Simulation summary

crystal & space group & case & method & G [GPa] & tensile modulus [GPa] & experiment \\
\hline
Cu$_{2}$ZnO$_{4}$ & I4$_{1}$/amd, #141 & - & r2SCAN+U & 40 & 106 & - \\
Fe6GeO8 & R-3 & - & r2SCAN+U & 68 & 177 & - \\
Ni$_{3}$Fe$_{2}$TeO$_{9}$ & P3c1, #158 & - & r2SCAN+U & 82 & 214 & - \\
ZrOsB$_{2}$ & Pnma, #62 & - & DFT-r2SCAN & 137.7 & 351 & - \\
Sc$_{2}$O$_{2}$Te & P6$_{3}$/mmc, #194 & - & r2SCAN+rVV10 & 64 & 164 & - \\
O1-cobalt dioxide & - & - & r2SCAN+U & 34 & 86 & - \\
YPdAs & Pnma & - & DFT-r2SCAN & 55 & 143 & - \\
Sc2ZrFe3Ge3 & Pnma & - & DFT-r2SCAN & 71 & 176 & - \\
MgB8H6 & C2/m & - & DFT-r2SCAN & 12 & 30 & - \\
VSCl & F-43m & - & r2SCAN+rVV10 & 31 & 77 & - \\
LiTiO$_{2}$ & Pmc2$_{1}$, #26 & - & DFT-r2SCAN & 85 & 210 & - \\
Ti2Cu3Al & P63/mmc & - & DFT-r2SCAN & 74 & 188 & - \\
MoO$_{3}$ (molybdenum trioxide) & Im-3, #204 & no spin & r2SCAN+U & 84.7 & 165 & - \\
Ni$_{9}$Ge & P4/mmm, #123 & - & DFT-PBEsol & 80 & 213 & - \\
Zr$_{3}$Ta$_{3}$Si$_{2}$B & P-62m, #189 & - & DFT-r2SCAN & 109 & 270 & - \\
KNiO$_{2}$ & C2/m, #12 & - & DFT-r2SCAN & 20 & 51 & - \\
CoPd$_{2}$Au$_{6}$Zn$_{9}$ & P-31m, #162 & - & DFT-r2SCAN & 21 & 61 & - \\
PbIn2Se4 & Pnma & - & r2SCAN+rVV10 & 25 & 66 & - \\
HfNbMn$_{3}$Ge & P6$_{3}$mc, #186 & - & DFT-r2SCAN & 95 & 223 & - \\
Nb$_{2}$N$_{3}$ & P-4m2, #115 & - & DFT-r2SCAN & 174 & 444 & - \\
OsB & P-6m2 & - & DFT-r2SCAN & 233 & 579 & - \\
NiFe2O4 & P4122 & - & r2SCAN+U & 75 & 201 & NiFe2O4 (Fd-3m): shear modulus = 73.4 GPa (polycrystal, 298 K), Young's modulus = 180 GPa \\
MnO (manganese(II) oxide) & F-43m, #216 & - & r2SCAN+U & 27 & 75 & MnO (cubic, Fm-3m): Young's modulus = 173 GPa (polycrystal, 293 K, isotropic average from single-crystal data); MnO (rock salt, Fm-3m): shear modulus = 68.9 GPa (303 K, Hill average of single-crystal constants, resonance) \\
Tl3FeI5 & Ibam & - & r2SCAN+U+rVV10 & 9 & 22 & - \\
MnNi$_{2}$ & I4/mmm, #139 & - & DFT-r2SCAN & 83 & 215 & - \\
VMn$_{4}$B$_{3}$ & I4/mcm, #140 & - & DFT-r2SCAN & 165 & 392 & - \\
gamma′-TiCo$_{3}$ & - & - & DFT-r2SCAN & 65 & 177 & - \\
LiMnCrO$_{4}$ & P3$_{1}$21, #152 & - & r2SCAN+U & 79 & 201 & - \\
YNiO$_{2}$ & C2/m, #12 & - & r2SCAN+U & 28 & 79 & - \\
cubic molybdenum monocarbide & - & - & DFT-r2SCAN & 162 & 422 & - \\
rhombohedral antimony & R-3m, #166 & - & r2SCAN+D4 & 26 & 64 & shear modulus = 20.6 GPa, Young's modulus = 77.47 GPa \\
Zn$_{3}$CoO$_{4}$ & Pmc2$_{1}$, #26 & - & r2SCAN+U & 40 & 110 & - \\